{"formula": "Pd6Al5", "sg": "C2/m", "case": "Cu substituting for Pd (13-fold site), 1 in 18", "xc": "HISS", "density of states within about 0.4 eV of the Fermi level [states/eV per atom]": 0.273}